a collision-limit estimate on CCSD(T)//PBE0-D3(BJ) gives the gas-phase reaction HfF(OMe)3 → Hf(OMe)3 + F (remark: not checked against measurements) a log10 of an upper bound on the high-pressure rate constant in s⁻¹ at 200 °C of -55.8, a log10 of an upper bound on the high-pressure rate constant in s⁻¹ at 300 °C of -42.9 and a log10 of an upper bound on the high-pressure rate constant in s⁻¹ at 400 °C of -33.8. a collision-limit estimate on CCSD(T)//PBE0-D3(BJ) gives the gas-phase reaction Ta(OH) → Ta + OH (remark: not checked against measurements; spin-orbit coupling is treated only roughly; a large T1 diagnostic; the program warned about an electronic state) a log10 of an upper bound on the high-pressure rate constant in s⁻¹ at 200 °C of -34.9, a log10 of an upper bound on the high-pressure rate constant in s⁻¹ at 300 °C of -26.1 and a log10 of an upper bound on the high-pressure rate constant in s⁻¹ at 400 °C of -19.8. a collision-limit estimate on PBE0-D3(BJ) gives the gas-phase reaction Ti(hmds)(OMe)3 → Ti(OMe)3 + hmds (hmds: bis(trimethylsilyl)amido) (remark: not checked against measurements) a log10 of an upper bound on the high-pressure rate constant in s⁻¹ at 200 °C of -18.0, a log10 of an upper bound on the high-pressure rate constant in s⁻¹ at 300 °C of -11.1 and a log10 of an upper bound on the high-pressure rate constant in s⁻¹ at 400 °C of -6.2. a collision-limit estimate on CCSD(T)//PBE0-D3(BJ) predicts that the gas-phase reaction Pb(NMe2)3 → Pb(NMe2)2 + NMe2 (remark: not checked against measurements; the program warned about an electronic state) has a log10 of an upper bound on the high-pressure rate constant in s⁻¹ at 200 °C of 12.4.